{"compound": "amorphous In-Ga-O with In:Ga = 3:1", "system": "O atom (bonded to 3 In; 2.82 Å from the defect) at interstitial H (charge -1; as a hydroxyl; nearest metals In at 2.5 Å, In at 2.5 Å, In at 2.6 Å, In at 2.8 Å and In at 3.2 Å)", "method": "r2SCAN", "remark": "not checked against measurements; a learned potential made the glass; metals trap two of the electrons, and in HSE06 such forms are almost never as stable as charge +1; includes a lasting rearrangement of the glass; without the cell's charged background, about 0.2 eV higher per unit of positive charge; with the core hole its sign may differ", "initial-state ΔBE(O 1s) vs. the O mean in the defect-free film [eV]": -0.51, "initial-state ΔBE(O 1s) vs. the same atom without the defect [eV]": -0.06}